Simulation summary

* trigonal InAlN2 (P3m1), +2% biaxial strain in the (11-20) plane: DFT-PBE volume per atom 14 Å³/atom
* tetragonal La2Si3N4O3 (P-421m): DFT-r2SCAN volume per atom 13 Å³/atom